Computed values

WPd4 (space group I4/m), (001) surface, 9.6 Å film
functional: WC
calculated band gap: 0.00 eV

Cs3RbK2Sb2 (space group P3m1), (11-20) surface, 15.4 Å film
functional: r2SCAN meta-GGA
ionization potential (IP): 2.37 eV

Sc₄IrAl₃ (space group #47), neutral Sc antisite on the Al site (next to 6 Al and 8 Sc), supercell size: 32 atoms
functional: r2SCAN meta-GGA
average displacement of first-nearest-neighbor atoms away from the defect site: -0.005 angstrom
maximum atomic displacement in the host lattice: 0.170 angstrom

BaSc4Al5 (space group P4/mmm), Zn substituting for Al (site 3 of 3), 1 in 20
functional: DFT (PBEsol)
D(E) averaged from about 0.4 eV below to about 0.4 eV above EF: 0.601 states/eV per atom

CoRhZnB (space group P21)
functional: HSE06 hybrid DFT
D(E) averaged from about 0.4 eV below to about 0.4 eV above EF: 0.309 states/eV per atom

Ru₂CoNi₂Al₅(110) surface (space group #99), 8.3 Å slab
functional: DFT-LDA
calculated band gap: 0.00 eV

CrFeSb₄(110) surface (space group #10), 11.1 Å slab
functional: PET-OMat-S (machine-learned potential)
E_surf: 0.65 J/m2

MgMoO₄ (space group #63), N incorporated on the O sublattice (3-fold site), 1 of 24 replaced
functional: HSE06 hybrid DFT
unit-cell parameter a: 5.744 angstrom
b-axis lattice constant: 8.694 angstrom
c: 6.444 angstrom
avg. dopant–NN distance: 1.872 angstrom
relative variation of the volume per atom: 0.974 %